* BiRhTe (Pca21), temperature: 300: Boltzmann equation in r2SCAN+rVV10 mean width of the phonons, as a share of their frequency, in r2SCAN with dispersion forces at 300 K 0.4 %
* RbTlCl4 (I41/a), temperature: 300: Boltzmann equation in r2SCAN+rVV10 mean width of the phonons, as a share of their frequency, in r2SCAN with dispersion forces at 300 K 10.4 %
* NaMnCl4 (P2/c), temperature: 300: Boltzmann equation in r2SCAN+rVV10 mean width of the phonons, as a share of their frequency, in r2SCAN with dispersion forces at 300 K 7.6 %, share of the lattice thermal conductivity that is tunnelling between modes at 300 K by the Boltzmann equation in r2SCAN 32.80 %
* ordered Mg0.2Hg0.8Te (I-4m2): Boltzmann equation in r2SCAN+rVV10 mean width of the phonons, as a share of their frequency, in r2SCAN with dispersion forces at 300 K 9.9 %
* Sn2Sb2Se5 (P-3m1): Boltzmann equation in r2SCAN+rVV10 mean width of the phonons, as a share of their frequency, in r2SCAN with dispersion forces at 300 K 12.8 %
* Ag4TeS5 (I4/m): Boltzmann equation in r2SCAN+rVV10 mean width of the phonons, as a share of their frequency, in r2SCAN with dispersion forces at 300 K 11.1 %
* YbMg2Bi2 (P-3m1): Boltzmann equation in r2SCAN+rVV10 mean width of the phonons, as a share of their frequency, in r2SCAN with dispersion forces at 300 K 1.0 %
* Ag2CdGeSe4 (Pc), temperature: 300: Boltzmann equation in r2SCAN+rVV10 mean width of the phonons, as a share of their frequency, in r2SCAN with dispersion forces at 300 K 11.5 %